[r2SCAN meta-GGA] magnesium selenide (MgSe) (#136), Se-site As, 1/16 substitution: cell spin magnetic moment = 1 μB, largest atomic spin magnetic moment = 0.444 μB
[HSE06 hybrid DFT] Ir2Pt (#63), Pt-site Co, 1/12 substitution (remark: doubtful): cell spin magnetic moment = 3.703 μB
[MS0] InGa2TeSe2 (P3m1), neutral Ga vacancy (next to 1 In and 3 Se), 48-atom cell (remark: doubtful): cell spin magnetic moment = 0.957 μB
[r2SCAN meta-GGA] Na3Ag3Mn3Te5S (#143), well-separated dopants (remark: not the ground state): cell spin magnetic moment = 30 μB, largest atomic spin magnetic moment = 4.472 μB, pair interaction energy E_int (negative values indicate attraction) = -0.040 eV
[r2SCAN meta-GGA] Cs2YbCl4 (#139), neutral Cl vacancy (next to 1 Yb), simulation box of 35 atoms (remark: 4f levels left out; 4f moments left out): cell spin magnetic moment = 1 μB, largest atomic spin magnetic moment = 0.099 μB
[DFT-LDA] SnZnSSe, Se-site Br in a sheet, 25% Br doping (remark: doubtful): cell spin magnetic moment = 0.124 μB, largest atomic spin magnetic moment = 0.016 μB
[DFT (PBEsol)] Cs3MnH5 (#140), Cs-site Ba (8-fold site), 1/12 substitution: cell spin magnetic moment = 19 μB, largest atomic spin magnetic moment = 3.399 μB
[r2SCAN meta-GGA] VPt3 (Pm-3m), Mg substituting for Pt, 4.17% Mg (remark: doubtful: the k-mesh, or the interpolation on it, may be too coarse): cell spin magnetic moment = 11.81 μB
[DFT (PBEsol)] In3PAs2 (#186), neutral P vacancy, simulation box of 36 atoms (remark: doubtful): cell spin magnetic moment = 0.333 μB, largest atomic spin magnetic moment = 0.019 μB
[r2SCAN+rVV10] MnGe2Cl6 (#12), neutral H at an interstitial site, simulation box of 27 atoms: cell spin magnetic moment = 14 μB, largest atomic spin magnetic moment = 4.502 μB
[PBEsol+D3(BJ)] MgCd5S6 (#146), S-site Sb (site 4 of 4), 16.7% Sb doping (remark: doubtful: the moment doesn't fit the electron count, so bands are partly filled on this k-mesh): cell spin magnetic moment = 0.605 μB, largest atomic spin magnetic moment = 0.143 μB
[r2SCAN+D3(BJ)] gallium phosphide (GaP), Ga-site Mo, 1/16 substitution: cell spin magnetic moment = 1 μB, largest atomic spin magnetic moment = 0.646 μB
[DD-RSH-CAM] BeCd3S4 (#215), S-site Sb, 1/16 substitution: cell spin magnetic moment = 1 μB, largest atomic spin magnetic moment = 0.224 μB
[DFT (PBEsol)] TiI2O7 (#36), neutral I self-interstitial, simulation box of 40 atoms (remark: doubtful): cell spin magnetic moment = 0.324 μB, largest atomic spin magnetic moment = 0.057 μB
[optB86b-vdW+U] MnS2, Fe substituting for Mn in a sheet, 25% Fe: cell spin magnetic moment = 13.01 μB, largest atomic spin magnetic moment = 3.833 μB
[r2SCAN+rVV10] PbCdOCl2 (#14), neutral Cl vacancy (2-fold site), simulation box of 40 atoms: cell spin magnetic moment = 1 μB, largest atomic spin magnetic moment = 0.109 μB
[HLE16] magnesium orthotitanate (Mg2TiO4) (#91), Ti-site Fe, 1/4 substitution: cell spin magnetic moment = 4 μB, largest atomic spin magnetic moment = 3.584 μB
[r2SCAN meta-GGA] SiC2N4 (#224), Si-site W, 1/8 substitution: cell spin magnetic moment = 2 μB, largest atomic spin magnetic moment = 0.748 μB
[AM05] ordered MgS0.2Se0.8 (#71), S-site As, 1/7 substitution: cell spin magnetic moment = 1.001 μB, largest atomic spin magnetic moment = 0.252 μB
[r2SCAN+D3(BJ)-ATM] orthorhombic cadmium stannate, Cd-site Ru, 1/8 substitution (remark: doubtful): cell spin magnetic moment = 0.490 μB, largest atomic spin magnetic moment = 0.332 μB
[r2SCAN+rVV10] tetragonal barium titanate, neutral O vacancy (next to 1 Ti), simulation box of 30 atoms (remark: doubtful): cell spin magnetic moment = 1.954 μB
[PBEsol+SOC] SrB2S4 (P2/m), As substituting for S (site 1 of 2), 1 in 16: cell spin magnetic moment = 0.997 μB, largest atomic spin magnetic moment = 0.313 μB, largest magnitude of the atomic orbital moment μL = 0.016 μB
[DFT (PBEsol)] Ga6P3AsSb2 (#156), neutral Ga vacancy (site 4 of 6), simulation box of 36 atoms (remark: doubtful): cell spin magnetic moment = 0.998 μB
[DFT-LDA] ZnN6 (#1), Zn-site B, 1/4 substitution: cell spin magnetic moment = 1 μB, largest atomic spin magnetic moment = 0.571 μB